At the BLYP level, the (100) surface of TiSiO4 (Cmmm) (9.4 Å film) (remark: doubtful: it includes the strain energy of another functional's geometry) shows a specific surface energy of 0.64 J/m2.

According to PBEsol, the (100) surface of ordered PtGe0.5Si0.5 (Pmma) (7.4 Å film) has a specific surface energy of 0.86 J/m2.

At the PBE level, the (10-10) surface of Cr2Ta (P6_3/mmc) (12.6 Å film) (remark: doubtful: it includes the strain energy of another functional's geometry) shows a specific surface energy of 3.24 J/m2.

At the PET-OMat-S+D3(BJ) (machine-learned potential) level, the (010) surface of InAl3As4 (Cm) (10.2 Å film) shows a specific surface energy of 0.86 J/m2.